O9Pb3Ti2Zr (space group Pm) by r2SCAN (remark: doubtful) → mean electron effective mass 1.27 m_e
rutile F2Ni by PBE+U → mean electron effective mass 0.48 m_e
O6Pb2TiZr (space group P4/mmm), pressure: 3 GPa by r²SCAN+rVV10 (remark: doubtful) → mean electron effective mass 0.79 m_e
S2W, nanosheet by MS2 → mean electron effective mass 0.31 m_e
Na2OS (space group P31m) by PBE → mean electron effective mass 0.49 m_e
CdGeO7SiSn (space group P1), uniaxial strain ε = +2.4% along [010] by r2SCAN → mean electron effective mass 0.32 m_e
CClLaN2 (space group P2_1/m), ε_biax = +4.5% in the (001) plane, all other strains zero by optB88-vdW (remark: doubtful) → mean electron effective mass 4.31 m_e
O8SiTiZr2 (space group I-4m2) by PBE → mean electron effective mass 1.61 m_e
AlGaIn2N4 (space group Cm), ε_biax = +1% in the (100) plane, all other strains zero by PBEsol → mean electron effective mass 0.10 m_e
MgSn3O4 (space group P4mm) by rVV10 → mean electron effective mass 0.50 m_e
AgS2Y (space group R-3m), cell parameters taken from KYS2 by PBE → mean electron effective mass 0.22 m_e
Al3As2Sb (space group I-4m2) by AM05 (remark: doubtful) → mean electron effective mass 0.13 m_e
ordered Zn0.5Hg0.5Br2, nanosheet, both in-plane lattice constants changed by +2.4% by LDA (remark: doubtful) → mean electron effective mass 0.44 m_e
BiClCuSb (space group P3m1), pressure: 1 GPa by PBE+D3(BJ) → mean electron effective mass 0.29 m_e
BaO6SrTi2 (space group Imm2) by PBE → mean electron effective mass 0.77 m_e
O7Pb3Zr2 (space group I4/mmm) by WC → mean electron effective mass 0.41 m_e
Ca4I5Sb (space group I4/mmm) by PBE+D3(BJ) → mean electron effective mass 0.40 m_e
Al2O6SrZr (space group Imm2), (001) in-plane biaxial strain of +0.8% by RPBE → mean electron effective mass 1.27 m_e
perovskite BaS3Zr (space group Pnma), (010) in-plane biaxial strain of -3% by PBEsol → mean electron effective mass 0.25 m_e
Al3CuGa2O8 (space group P1) by PBEsol → mean electron effective mass 0.60 m_e
SrCaTiSnO6 (space group I-4) by PBE → mean electron effective mass 0.66 m_e
Ge2O8SiSn (space group Pm) by rSCAN → mean electron effective mass 0.28 m_e
Al2N4ScY (space group Cm) by r2SCAN → mean electron effective mass 0.40 m_e
Al2Ga4P3Sb3 (space group P-4m2), uniaxial strain ε = +1.2% along [110] by PBE (remark: doubtful: the gap is so narrow that the bands may be inverted) → mean electron effective mass 0.05 m_e
I2OSr2 (space group Cmmm) by PBE → mean electron effective mass 0.66 m_e
Sn3GeSi2N8 (space group Pm), at 6 GPa by LDA → mean electron effective mass 0.31 m_e
ZrTi3O8 (space group C222) by r2SCAN → mean electron effective mass 0.71 m_e
Mg2O6TiZr (space group I4/m) by PBE+U → mean electron effective mass 0.35 m_e
AsGa3P2 (space group P3m1) by PBE → mean electron effective mass 0.07 m_e
C6GeSi5 (space group P3m1), cell parameters taken from SnSi5C6 by PBEsol → mean electron effective mass 0.44 m_e
AlInN4ScY (space group Cm), uniaxial strain ε = -2.4% along [001] by PBE → mean electron effective mass 0.43 m_e
AlB5N6 (space group P-62m) by GFN1-xTB (tight binding) (remark: doubtful) → mean electron effective mass 1.22 m_e